Computed values

Calculations on Ca2HfSnO6 (space group C2/m) with SevenNet-0+D3(BJ) (machine-learned potential) yield a Voigt–Reuss–Hill shear modulus of 75.85 GPa, a Hill Young's modulus E_H of 195.8 GPa, a Poisson's ratio (Voigt–Reuss–Hill average) of 0.290, a longitudinal wave velocity of the polycrystalline aggregate of 6.461 km/s, a shear sound speed (polycrystalline) of 3.511 km/s and a θ_D from elastic constants of 498.8 K. With DFT (PBE), we obtain for RuIrNiCu (space group Pmm2) (ε_[100] = -0.5%, uniaxial) a cell length a of 2.673 Å, a unit-cell parameter b of 3.725 Å, a c of 5.184 Å, a mass density of 13.37 g/cm³, a mean NN distance of 2.570 Å and a shortest Ni nearest-neighbour distance of 2.574 Å. With TASK, we obtain for ordered W0.25Mo0.75Te2 (space group Pmm2) ((010) in-plane biaxial strain of -0.8%) (remark: doubtful) an electron band mass of 0.49 m_0. With PBE+U, we obtain for BaAl2TiO6 (space group R32) an electron band mass of 1.03 m_0. With PET-OMAD-S (machine-learned potential), we obtain for LuGaSn (space group Imma) a Voigt–Reuss–Hill shear modulus of 21.01 GPa and a Hill Young's modulus E_H of 57.06 GPa. Calculations on RbLiMgF4 (space group P4/mmm) with WC yield a computed band-gap energy of 5.64 eV. Calculations on Ta4Co6RhCu (space group Cm) with r2SCAN meta-GGA yield a magnetization M of 0.72 μB per atom. With WC, we obtain for Co3Pt2Mn (space group P4/mmm) (remark: doubtful: it includes the strain energy of another functional's geometry) an enthalpy of formation of 0.00 eV atom⁻¹.